DFT results

[DFT (PBE)] KI, (001) film, about 11 Å thick, with Na for the outermost K: E_vac − E_VBM = 6.11 eV
[PBE0@PBE] O2 Si1, film, in (001) orientation,, around 9 Å in thickness: E_vac − E_VBM = 9.87 eV
[DFT (PBEsol)] Al5GaN6 (P31m), (10-10) surface, 9.4 Å film: E_vac − E_VBM = 5.89 eV
[DFT (PBEsol)] Cs2GeCl6 (Fm-3m), (111) surface, 11.8 Å film: E_vac − E_VBM = 6.54 eV
[LAK] Sb1 Sc1 Sn1 Te4 (R3m, #160), isolated sheet, 1L (remark: doubtful): E_vac − E_VBM = 4.31 eV
[r²SCAN+rVV10] Ge1 S2 Sb2 Te2 (R3m, #160), isolated sheet, 1L (remark: doubtful): E_vac − E_VBM = 4.44 eV
[r2SCAN meta-GGA] Al1 In1 N2(11-20) slab (P3m1, #156), slab thickness = 8.3 Å: E_vac − E_VBM = 5.37 eV
[DFT (PBEsol)] SnSSe, sheet, under +2.4% of biaxial strain in its plane (remark: doubtful): E_vac − E_VBM = 6.28 eV
[HSE06@PBE] Sb2 Se1 Te2 (R3m, #160), isolated sheet, 1L (remark: doubtful): E_vac − E_VBM = 4.99 eV
[HSE06 hybrid DFT] Ga1 In1 O4 Zn1(11-20) slab (R3m, #160), slab thickness = 8.2 Å: E_vac − E_VBM = 7.11 eV
[DFT (PBE)] 3R-MoSSe (R3m), sheet, 2 layers (remark: doubtful): E_vac − E_VBM = 4.28 eV
[HSE06@PBE] S1 Se2 Zn3(11-20) slab (P3m1, #156), slab thickness = 6.0 Å: E_vac − E_VBM = 6.55 eV